DFT results

aqueous half-reaction [Ru(NH3)3(H2O)4]⁴⁺ + e⁻ ⇌ [Ru(NH3)3(H2O)3]³⁺ + H2O | ωB97M-V/C-PCM//B3LYP-D4 with no outer waters and a literature proton hydration energy (remark: the same calculation in ωB97M-V/SMD missed its lab check) | standard reduction potential on the SHE scale 3.83 V
clean GaAs(110), reaction PH3(g) → PH2* + H* (dissociative adsorption; PH2 goes to the In atom and H to the As atom) at two bonded surface atoms (bare In and bare As), 1.35 nm² cell | rev-vdW-DF2//r2SCAN+rVV10 (remark: not checked against measurements) | reaction energy ΔE, separated reactants → product -0.34 eV
alpha-quartz silica, nearest-neighbor Al_Si–H_i pair, net magnetization 0 μB (q = 0), 1 μB (q = -1) | DD-r2SCAN (remark: one charge is never the lowest (negative U); one vibration describes it poorly; such values missed their lab check) | dimensionless Huang–Rhys coupling constant S for the defect relaxing in charge state 0 from its charge -1 geometry 60 | effective vibrational quantum ħΩ at charge 0 along the generalized coordinate Q between charge states 0 and -1 106 meV | effective vibrational quantum ħΩ at charge -1 along the generalized coordinate Q between charge states 0 and -1 36 meV
V_O–F complex near the Si(001)/Si4O5N2 interface, 0.6 Å from interface 1 on the amorphous Si4O5N2 side | r²SCAN (remark: one site in one model; not checked against measurements) | E_bind of F (isolated-atom reference, positive = stable against loss of the atom), same charge +1 with and without the atom 6.89 eV | E_bind of F (isolated-atom reference, positive = stable against loss of the atom), same charge 0 with and without the atom 5.89 eV | E_bind of F (isolated-atom reference, positive = stable against loss of the atom), same charge -1 with and without the atom 6.86 eV | energy gained on binding a free fluorine atom when the Fermi level lies at the valence band maximum of silicon 6.07 eV | F binding energy with respect to the isolated atom, Fermi energy at the centre of the Si band gap (positive if binding is favourable) 5.94 eV | energy required to remove F as a free atom with E_F at the bottom of the Si conduction band 6.32 eV